Computed values

formula; system; theory; remark; electronic adsorption energy ΔE_ads, exothermic negative [eV]
2,2,6,6-tetramethyl-3,5-heptanedione (enol) adsorbed on α-cristobalite SiO2(101) with 2.4 OSiMe3 and 2.4 OH per nm²; not dissociated, surface concentration 0.61E14 cm-2; ωB97M-V//r²SCAN+rVV10; "not checked against measurements; one of several forms of this termination"; -0.92